Computed values

* CdZn2HgS3Se (No. 1): PBEsol+D3 (remark: doubtful: it includes the strain energy of another functional's geometry) energy of mixing from CdZn3S3Se and CdHg3S3Se in the Cm structure 7.285 meV/atom
* Cd2Zn3Hg3S6Se2 (No. 1): r²SCAN (remark: doubtful: it includes the strain energy of another functional's geometry) energy of mixing from CdZn3S3Se and CdHg3S3Se in the Cm structure 2.660 meV/atom